## Si(100)-(2×1), with one F on each dimer atom, Cl atom (in AlCl2; bonded to Al; Cl-Al 2.07 Å) of reacted AlCl3 (split into AlCl2F (with F from the slab, on F) and Cl (on Si)), coverage 0.85 per nm²
r2SCAN+rVV10 results
remark: other products may be lower
height above the adsorbate-free surface's top heavy atom: 2.5 Å

## bare (-111) surface of monoclinic HfO<sub>2</sub>, O atom (bonded to C, and to Hf of the surface; O-C 1.17 Å, O-surface Hf 2.48 Å; one of 2 alike) of intact adsorbed Mo(CO)6, coverage 0.76 × 10¹⁴ cm⁻²
r2SCAN+rVV10 results
height above the adsorbate-free surface's top heavy atom: 1.4 Å

## CoSi<sub>2</sub>(111) (bare, Si-Co-Si termination), N atom (bonded to 2 C and Ta; N-C 1.45 to 1.46 Å, N-Ta 1.98 Å) of intact adsorbed Ta(NMe2)5, coverage 0.91 × 10¹⁴ cm⁻²
r2SCAN+rVV10 results
remark: at best metastable, as a reacted form is lower
height above the adsorbate-free surface's top heavy atom: 5.5 Å

## clean amorphous Al<sub>2</sub>O<sub>3</sub>, Cl atom (in Cl3Ti; bonded to Ti; Cl-Ti 2.17 Å) of reacted TiCl4 (split into Cl3Ti (on Al and O) and Cl (on Al)), coverage 0.90 × 10¹⁴ cm⁻²
r2SCAN+rVV10 results
remark: one small patch, and a learned potential made the glass; other products may be lower
height above the adsorbate-free surface's top heavy atom: 2.7 Å

## a-SiO<sub>2</sub> with OH coverage of 4.1 nm⁻², F atom (in a molecule with no bond to the surface; bonded to C; F-C 1.31 Å; one of 4 alike) of intact adsorbed hexafluorobutadiene, coverage 0.69 × 10¹⁴ cm⁻²
r2SCAN+rVV10 results
remark: one small patch, and a learned potential made the glass; the surface is metastable, as it has a lower form
height above the adsorbate-free surface's top heavy atom: -2.1 Å

## bare NiSi(010), in the setting Pnma, whose b is the shortest axis, F atom (in C4F5; bonded to C; F-C 1.42 Å; one of 4 alike) of reacted hexafluorobutadiene (split into C4F5 (on Ni and Si) and F (on Si)), coverage 0.89 per nm²
r2SCAN+rVV10 results
remark: the thin slab distorts; the surface is metastable, as it has a lower form; other products may be lower
height above the adsorbate-free surface's top heavy atom: 1.8 Å

## Mo(110), with half a layer of O in threefold hollows (2×1), O atom (bonded to C, and to 2 Mo of the surface; O-C 1.30 Å, O-surface Mo 2.17 to 2.21 Å) of intact adsorbed W(CO)6, coverage 0.89 per nm²
r2SCAN+rVV10 results
remark: at best metastable, as a reacted form is lower
height above the adsorbate-free surface's top heavy atom: 0.7 Å

## bare Ru(0001), F atom (bonded to W, and to Ru of the surface; F-W 2.14 Å, F-surface Ru 2.22 Å) of intact adsorbed WF6, coverage 0.99 per nm²
r2SCAN+rVV10 results
height above the adsorbate-free surface's top heavy atom: 2.1 Å

## pristine TiN (100) facet, O atom (bonded to C, and to Ti of the surface; O-C 1.17 Å, O-surface Ti 2.50 Å) of intact adsorbed tricarbonyl(2,3-dimethylbutadiene)ruthenium, coverage 0.86 × 10¹⁴ cm⁻²
r2SCAN+rVV10 results
height above the adsorbate-free surface's top heavy atom: 2.4 Å

## β-Si3N4(0001) with 6.0 NH2 and 6.0 NH per nm², Cl atom (in Cl4H5HfN3Ta; bonded to Ta; Cl-Ta 2.40 Å) of the adsorbed product of the step Hf-N-H* + TaCl5 → Hf-N-TaCl4* + HCl (earlier: HfCl4 binds at N-H and loses Cl as HCl, then NH3 replaces the grafted group's Cl with NH2, releasing HCl (three times)), coverage 0.67 per nm²
r2SCAN+rVV10 results
remark: the product may have lower forms
height above the adsorbate-free surface's top heavy atom: 5.4 Å